DFT-r2SCAN gives Sn3Ge3Si2 (#25) an a-axis length of 4.186 Å, a b-axis lattice constant of 4.224 Å and a lattice constant c of 11.97 Å.